crystal; system; method; remark; IE of occupied level 25, numbered from the top with degenerate levels merged [eV]; IE of occupied level 26, numbered from the top with degenerate levels merged [eV]; IE of occupied level 27, numbered from the top with degenerate levels merged [eV]
gaseous SiF2(NEt2); name: (diethylamido)difluorosilicon; G0W0@ωB97X-D3(BJ)//ωB97X-D3(BJ); not checked against measurements; 24.8; 28.3; 37.0